[PBEsol] NaCaLaBr6 (space group P3, no. 143): computed smallest direct gap = 3.283 eV
[PBEsol] BaZnS2 (space group R-3m, no. 166): volume = 36 Å³ per atom
[SevenNet-0 (machine-learned potential)] CaLaAuCu (space group Amm2, no. 38): shear modulus (Hill average) = 14.27 GPa, Young's modulus (Hill average) = 39.25 GPa, Poisson's ratio (Hill average) = 0.376, longitudinal speed of sound in a polycrystal = 3.182 km/s, transverse speed of sound in a polycrystal = 1.420 km/s, elastic Debye temperature = 161.4 K
[LAK] Pb4GeS3Se2 (space group I4mm, no. 107), in the Pb4SnS3Se2 lattice: computed band gap = 1.1 eV